According to r²SCAN, Li2IrGa3 (space group P-3m1) has an enthalpy of formation of -0.41 eV per atom.